We ran r²SCAN on orthorhombic ordered Zr<sub>0.5</sub>Hf<sub>0.5</sub>Si<sub>0.5</sub>Ge<sub>0.5</sub> [Pmm2] and found that its ΔE<sub>f</sub> is -0.53 eV/atom.
We ran SevenNet-l3i5 (machine-learned potential) on monoclinic CaCdSi<sub>2</sub>O<sub>6</sub> [C2/c] and found that its ΔE<sub>f</sub> is -2.54 eV/atom.
We ran rVV10 on monoclinic ordered W<sub>0.5</sub>Mo<sub>0.5</sub>Se<sub>1.75</sub>Te<sub>0.25</sub> [Cm] and found that its ΔE<sub>f</sub> is -0.46 eV/atom.
When orthorhombic ZnIn<sub>2</sub>Se<sub>4</sub> [Ama2] is calculated with PBEsol, the ΔE<sub>f</sub> is -0.55 eV/atom.
We ran SevenNet-0 (machine-learned potential) on monoclinic In<sub>3</sub>Li<sub>5</sub>O<sub>4</sub> [C2/m] and found that its ΔE<sub>f</sub> is -1.13 eV/atom.
We ran r²SCAN on hexagonal KZnCO<sub>3</sub>F [P-6m2] and found that its ΔE<sub>f</sub> is -1.87 eV/atom.
We ran r²SCAN on tetragonal ordered Ba<sub>0.5</sub>Sr<sub>0.5</sub>Hf<sub>0.5</sub>Zr<sub>0.5</sub>O<sub>3</sub> [P4/nmm] and found that its ΔE<sub>f</sub> is -3.60 eV/atom.
We ran PBEsol on In3NAsSb [P3m1] and found that its ΔE<sub>f</sub> is 0.17 eV/atom.
We ran PET-OMat-S (machine-learned potential) on orthorhombic SrZrSi<sub>2</sub> [Amm2] and found that its ΔE<sub>f</sub> is -0.43 eV/atom.
We ran PBE on C54 TiGe<sub>2</sub> and found that its ΔE<sub>f</sub> is -0.42 eV/atom.
We ran PBE+U on triclinic Sr<sub>4</sub>CrMo<sub>2</sub>O<sub>12</sub> [P1] and found that its ΔE<sub>f</sub> is -2.68 eV/atom.
We ran LDA on monoclinic Cu<sub>3</sub>PbO<sub>4</sub> [Cm] (remark: doubtful: it includes the strain energy of another functional's geometry) and found that its ΔE<sub>f</sub> is -0.77 eV/atom.
We ran AM05 on monoclinic HfZr<sub>4</sub>VN<sub>6</sub> [Pm] (remark: doubtful: it includes the strain energy of another functional's geometry) and found that its ΔE<sub>f</sub> is -1.88 eV/atom.
When hexagonal MoNbS<sub>4</sub> [P-6m2] is calculated with PBE (remark: doubtful: it includes the strain energy of another functional's geometry), the ΔE<sub>f</sub> is -0.94 eV/atom.
We ran RPBE on rhombohedral InGa<sub>6</sub>Sb<sub>7</sub> [R3m] and found that its ΔE<sub>f</sub> is -0.19 eV/atom.
We ran r²SCAN on trigonal Cu<sub>2</sub>ScGaO<sub>4</sub> [P-3m1] and found that its ΔE<sub>f</sub> is -2.02 eV/atom.
We ran PET-OMAD-S (machine-learned potential) on tetragonal ordered KCaAs<sub>0.5</sub>Sb<sub>0.5</sub> [P4mm] and found that its ΔE<sub>f</sub> is -0.82 eV/atom.
We ran PBEsol on orthorhombic MoZr<sub>4</sub>N<sub>5</sub> [Immm] and found that its ΔE<sub>f</sub> is -1.63 eV/atom.
We ran PBE on monoclinic ordered Sc<sub>0.25</sub>In<sub>0.5</sub>Ga<sub>0.25</sub>N [Cm] and found that its ΔE<sub>f</sub> is -0.42 eV/atom.
We ran PET-MAD-S 1.6 (machine-learned potential) on trigonal In<sub>2</sub>GaPAs<sub>2</sub> [P3m1] and found that its ΔE<sub>f</sub> is -0.37 eV/atom.
We ran PET-MAD-S 1.6+D3(BJ) (machine-learned potential) on orthorhombic In<sub>7</sub>NP<sub>6</sub> [Imm2] and found that its ΔE<sub>f</sub> is -0.28 eV/atom.
When tetragonal CoRuSi<sub>2</sub> [P4mm] is calculated with PET-OMat-S (machine-learned potential), the ΔE<sub>f</sub> is -0.43 eV/atom.
We ran PBEsol on rhombohedral ordered Ga<sub>0.5</sub>Al<sub>1.5</sub>O<sub>3</sub> [R32] and found that its ΔE<sub>f</sub> is -2.80 eV/atom.
When HgMnV3O10 [C2/m] is calculated with PBE+U, the ΔE<sub>f</sub> is -1.95 eV/atom.